{"compound": "K2NaIrH6", "space_group": "Fm-3m", "system": "+1.6% biaxial strain in the (110) plane", "method": "r2SCAN", "remark": "without LO-TO splitting", "highest zone-center phonon [cm-1]": 2022}
{"compound": "CsIrO2", "space_group": "P-3m1", "method": "PBEsol", "calculated band gap [eV]": 1.09}
{"compound": "Cd2AgAlTe4", "space_group": "I-42m", "method": "PBEsol", "remark": "doubtful", "mean electronic relative permittivity": 9.051, "long-wavelength refractive index (mean over directions)": 3.009}
{"compound": "In3Al2As2Bi3", "space_group": "Imm2", "method": "PET-OMAD-S+D3(BJ) (machine-learned potential)", "shear modulus (Hill average) [GPa]": 18.67, "Young's modulus (Hill average) [GPa]": 49.62, "Poisson's ratio (Hill average)": 0.329, "longitudinal speed of sound in a polycrystal [km/s]": 3.374, "transverse speed of sound in a polycrystal [km/s]": 1.703, "elastic Debye temperature [K]": 182.3}
{"compound": "Sr2MnSnO6", "space_group": "I4/m", "method": "r2SCAN", "volume [Å³/atom]": 12.1}
{"compound": "Sc3As2S", "space_group": "P-3m1", "method": "SevenNet-l3i5 (machine-learned potential)", "volume [Å³/atom]": 19.9}
{"compound": "Nb3Pd", "space_group": "Pm-3n", "method": "HSE06", "remark": "doubtful: it includes the strain energy of another functional's geometry", "formation energy [eV/atom]": -0.22}
{"compound": "AuCuGa2TeSe3", "space_group": "Cm", "method": "WC", "remark": "doubtful: it includes the strain energy of another functional's geometry", "formation energy [eV/atom]": -0.29}